First-principles data

Compound; Symmetry; Case; Functional; Remark; Net spin moment of the cell [μB]; Largest spin moment on one atom [μB]
alpha-Bi2SeO5; Aem2; neutral missing Bi atom (site 2 of 3), 32-atom supercell; r2SCAN+D3(BJ); -; 1; 0.638
brownmillerite Ba2In2O5; -; neutral missing In atom (4-fold site), 36-atom supercell; PBEsol; doubtful: the moment doesn't fit the electron count, so bands are partly filled on this k-mesh; 2.667; 0.588